Calculated properties

Formula; System; Functional; Remark; Result
amorphous Ga-Zn oxide (Ga:Zn = 1:1); "Zn atom (neighbours O at 1.88, 1.95, 2.03 and 2.10 Å; nearest metal Zn at 2.88 Å), defect-free, quenched sample 8"; r²SCAN; "not checked against measurements; a learned potential made the glass"; initial-state Zn 1s binding-energy shift (relative to its element's mean in the defect-free film) -0.04 eV
amorphous 1:3:6 indium-gallium-zinc oxide; "Zn atom (bonded to 4 O; 3.69 Å from the defect) at interstitial H (charge -1; as a hydroxyl; nearest metals Zn at 2.6 Å, Zn at 2.7 Å, Zn at 2.9 Å, Ga at 3.0 Å and In at 3.2 Å)"; r²SCAN; "not checked against measurements; a learned potential made the glass; it may ionize in a larger cell; metals trap two of the electrons, and in HSE06 such forms are almost never as stable as charge +1; without the cell's charged background, about 0.2 eV higher per unit of positive charge; with the core hole its sign may differ"; "initial-state Zn 1s binding-energy shift (relative to its element's mean in the defect-free film) -0.42 eV; initial-state Zn 1s binding-energy shift (relative to the same atom without the defect) 0.00 eV"